DFT results

HSE06 fit to orders gives Sc$_{3}$CrO$_{6}$ (#148) (transition: Néel) a HSE06 Weiss constant from a fit to ordered spin states of 0.0 K.